O vacancy in a-In2O3, structure 4, 180 atoms per cell; DD-PBE0 + transition-state theory with r2SCAN prefactors (remark: a learned potential made the glass; not checked against measurements; the highest saddle's energy is only estimated); Ea of defect diffusion in charge state +2, 100–400 °C: 1.12 eV; log10 D0 (cm²/s), q = +2, 100–400 °C: -1.2
H interstitial in amorphous In-Ga-Zn-O (In:Ga:Zn = 10:1:1), structure 6, 177 atoms per cell; r2SCAN + transition-state theory (remark: a learned potential made the glass; the activation energy is too high, to judge by measurements); Ea of defect diffusion in charge state +1, 100–400 °C: 1.22 eV; log10 D0 (cm²/s), q = +1, 100–400 °C: -1.2